Computed values

At the r2SCAN+D3(BJ) level, oxygen-site bromine (BrO) (site 1 of 3) in monoclinic sulphur trioxide (SO3) (P2_1/c) (sublattice concentration 1/24) shows a mean dopant-site bond length (CN = 2) of 2.556 Å and an atomic volume change ΔΩ/Ω_0 of 17.65 %.
At the r2SCAN+D3(BJ) level, Cd substituting for S (site 1 of 2) in S (P3221) (3.7% Cd) shows a mean dopant-site bond length (CN = 2) of 2.485 Å and an atomic volume change ΔΩ/Ω_0 of 0.038 %.
At the HSE06 level, oxygen-site phosphorus (PO) (site 2 of 4) in monoclinic barium tellurate (BaTeO4) (P2_1/c) (sublattice concentration 1/32) shows a mean dopant-site bond length (CN = 2) of 2.460 Å and an atomic volume change ΔΩ/Ω_0 of 2.083 %.